Simulation summary

Formula	Space group	Case	Method	Result
Cu3Au-type Ir3Sc	-	-	r2SCAN meta-GGA	crystallographic density D_x 17.16 g cm⁻³; formation energy with respect to competing phases 6 meV/atom; E_coh 7.01 eV per atom; density of states at the Fermi energy 1.07 per eV per atom
InSbSe4	P2/m, monoclinic	temperature: 900, bands: hse06	Boltzmann transport at a constant relaxation time (r2SCAN's bands fitted to HSE06's, with spin-orbit coupling)	undoped Seebeck coefficient at 900 K -35 uV/K
AuCuTe3	C2/c, monoclinic	-	r2SCAN, with independent particles	imaginary part of the film's refractive index at 365 nm 1.81; film RI at 365 nm 2.58
BaAsF	P21/m, monoclinic	-	HSE06 hybrid DFT	calculated smallest direct band-gap energy E_g,dir 0.63 eV